Simulation summary

B2 AlPd, (110) surface plane, film 8.6 angstroms in thickness by optB88-vdW => work function 4.69 eV
tetragonal HfSrO3, (100) surface plane, film 11.4 angstroms in thickness by DFT-PBE (remark: doubtful: it includes the strain energy of another functional's geometry) => specific surface energy 1.22 J m-2
Ga6AsSb5 [Pmm2], Zn substituting for Ga (site 1 of 4), 1 in 12 by DFT (LDA) (remark: doubtful: it includes the strain energy of another functional's geometry) => ΔE_sub 0.37 eV
ordered Ga0.5Al0.5N [P3m1], C-for-N substitution (site 5 of 6), C doping level: 16.7% by DFT-PBE (remark: doubtful) => total magnetization of the cell 0.210 μB, largest single-site spin moment (m_max) 0.097 μB
fluorite-type SrF2, S-for-F substitution, 1/16 substitution by DFT (LDA) (remark: doubtful: it includes the strain energy of another functional's geometry) => ΔE_sub 7.54 eV
Y2GeSiO7 [Cm] by HSE06@PBE => theoretical E_g 6.17 eV
ordered Cd0.25Zn0.75O [P3m1], (11-20) surface plane, film 8.2 angstroms in thickness by PBE+D3(BJ) (remark: doubtful: it includes the strain energy of another functional's geometry) => specific surface energy 1.02 J m-2
WGe2 [I4/mmm], (100) surface plane, film 5.0 angstroms in thickness by DFT-PBEsol (remark: doubtful: it includes the strain energy of another functional's geometry) => specific surface energy 1.95 J m-2